Computed values

Task: estimate the DFT (r2SCAN) result for As incorporated on the O sublattice (AsO) in inverse spinel O4SnZn2 in No. 91 (8d site, nearest neighbors 3 Zn + 1 Sn, mean bond length 2.04 Å).
Answer: distance from the As atom to its nearest neighbour, O (charge +5) 1.81 Å, displacement of the As atom from the lattice site (charge +5) 2.04 Å, distance from the As atom to its nearest neighbour, O (charge +3) 1.87 Å, displacement of the As atom from the lattice site (charge +3) 1.20 Å, distance from the As atom to its nearest neighbour, O (charge +2) 1.91 Å and displacement of the As atom from the lattice site (charge +2) 0.71 Å

Task: estimate the DFT (r2SCAN) result for As incorporated on the Ta sublattice (AsTa) in Aurivillius-phase Bi2O9SrTa2 in No. 36.
Answer: distance from the As atom to its nearest neighbour, O (charge +1) 1.79 Å, displacement of the As atom from the lattice site (charge +1) 0.19 Å, distance from the As atom to its nearest neighbour, O (charge 0) 1.78 Å, displacement of the As atom from the lattice site (charge 0) 0.09 Å, distance from the As atom to its nearest neighbour, O (charge -2) 1.80 Å and displacement of the As atom from the lattice site (charge -2) 0.21 Å

Task: estimate the DD-RSH-CAM result for As incorporated on the O sublattice (AsO) in hexagonal GeO2.
Answer: distance from the As atom to its nearest neighbour, O (charge +7) 1.65 Å, displacement of the As atom from the lattice site (charge +7) 2.91 Å and displacement of the As atom from the lattice site (charge +5) 2.34 Å

Task: estimate the hybrid DFT (HSE06) result for As incorporated on the O sublattice (AsO) in bixbyite In2O3 in No. 206.
Answer: distance from the As atom to its nearest neighbour, O (charge +7) 1.72 Å and displacement of the As atom from the lattice site (charge +7) 1.76 Å